{"compound": "rhombohedral GeSb₂Se₄", "space_group": "No. 160", "method": "r²SCAN+rVV10", "hole effective mass in the ab plane [m₀]": 0.23, "mh* along c [m₀]": 0.43}
{"compound": "monoclinic Al(TeO₃)F", "space_group": "No. 14", "method": "r2SCAN", "hole effective mass along the b axis [m₀]": 1.1, "effective hole mass 25° away from the [10−1] direction [m₀]": 1.9, "effective hole mass 22° away from the [101] direction [m₀]": 4.9}
{"compound": "C11H14N3O5P", "space_group": "P-1", "method": "r²SCAN+rVV10", "effective hole mass 4° away from the [1−11] direction [m₀]": 21, "effective hole mass 17° away from the [11−1] direction [m₀]": 32}
{"compound": "ZnH2Se2O8", "space_group": "P21/c", "method": "r2SCAN", "hole eff. mass (2° from a) [m₀]": 4.3, "hole effective mass along the b axis [m₀]": 6.6, "mh at 2° to the (001) plane normal [m₀]": 9.7}